At the r²SCAN level, osmium monoboride (space group I4$_{1}$md, #109) shows a ΔH$_{f}$ of -0.18 eV atom⁻¹. At the r²SCAN level, La2MnCd2P4 (space group P63/mmc) shows a ΔH$_{f}$ of -0.96 eV atom⁻¹. According to r²SCAN+rVV10, AgCoAs (space group P2$_{1}$/m, #11) has a ΔH$_{f}$ of -0.08 eV atom⁻¹. According to r²SCAN, MoNbLiB$_{6}$ (space group R3m, #160) has a ΔH$_{f}$ of -0.59 eV atom⁻¹. At the r²SCAN level, K4BN2Cl (space group Pm) shows a ΔH$_{f}$ of -0.96 eV atom⁻¹. At the r²SCAN+rVV10 level, InGeSb (space group P3, #143) shows a ΔH$_{f}$ of -0.07 eV atom⁻¹. According to r²SCAN+rVV10, AuRuF7 (space group C2/c) has a ΔH$_{f}$ of -1.61 eV atom⁻¹. At the r²SCAN+rVV10 level, PtSi2As4 (space group R-3) shows a ΔH$_{f}$ of -0.30 eV atom⁻¹.